First-principles data

With DFT-HSE06, we obtain for an isolated F adatom on a freestanding 2H-phase WS2 monolayer biaxially stretched by 4% (remark: not checked against measurements) an E^f[D^0] with F2(g) as the reservoir of -0.24 eV.
With DFT-HSE06, we obtain for Se-substitutional Si in freestanding ML 1T-HfSe2 (remark: a lower bound, as the guest's own compounds aren't counted; not checked against measurements) an E_form of the neutral defect, Hf-rich, Si reference: diamond-structure bulk of 2.36 eV and an E_form of the neutral defect, Se-rich, Si reference: diamond-structure bulk of 4.69 eV.